With r2SCAN meta-GGA, we obtain for PdAuAg<sub>2</sub>Ga<sub>6</sub> (P2, monoclinic) a density of electronic states g(E) within roughly 0.2 eV on either side of the Fermi level of 0.312 states/eV per atom. Calculations on FeSi<sub>2</sub> (Fm-3m, cubic) (shear strain of +1.5% between the [110] and [001] directions) with DFT (PBEsol) yield a density of electronic states g(E) within roughly 0.2 eV on either side of the Fermi level of 0.871 states/eV per atom, an average v<sub>F</sub> of 4.063 10⁵ m/s, an E<sub>strained</sub> − E<sub>unstrained</sub> of 0.352 meV per atom and a shearing stress (τ) of 0.607 GPa. Calculations on MgMnRh<sub>2</sub> (Fm-3m, cubic) (with the lattice vectors of MgTaRh<sub>2</sub>) with r2SCAN meta-GGA yield a density of electronic states g(E) within roughly 0.2 eV on either side of the Fermi level of 0.867 states/eV per atom, an average v<sub>F</sub> of 3.501 10⁵ m/s, a spin polarization around the Fermi energy of 49.90 %, a Hill shear modulus of 55.52 GPa, an aggregate Young's modulus Y (VRH) of 142.2 GPa and an elastic tensor component C<sub>11</sub> of 154.4 GPa. Calculations on Sn4C2TeSe (P-6m2) (at 3 GPa) with HSE06 hybrid DFT yield a density of electronic states g(E) within roughly 0.2 eV on either side of the Fermi level of 0.293 states/eV per atom. With DFT-LDA, we obtain for beta-brass (CuZn) (under biaxial strain of +0.75% in the (111) plane) a density of electronic states g(E) within roughly 0.2 eV on either side of the Fermi level of 0.232 states/eV per atom, an average v<sub>F</sub> of 13.25 10⁵ m/s, an E<sub>strained</sub> − E<sub>unstrained</sub> of 1.342 meV per atom and a mean biaxial stress (tension positive) of 2.645 GPa. With DFT-LDA, we obtain for TiV<sub>2</sub>C<sub>2</sub> (R-3m, rhombohedral) a density of electronic states g(E) within roughly 0.2 eV on either side of the Fermi level of 0.370 states/eV per atom. Calculations on D1a WNi<sub>4</sub> with DFT-LDA yield a density of electronic states g(E) within roughly 0.2 eV on either side of the Fermi level of 0.917 states/eV per atom. With DFT (PBEsol), we obtain for Ce2MnRuSi2 (P-4m2) a density of electronic states g(E) within roughly 0.2 eV on either side of the Fermi level of 1.639 states/eV per atom.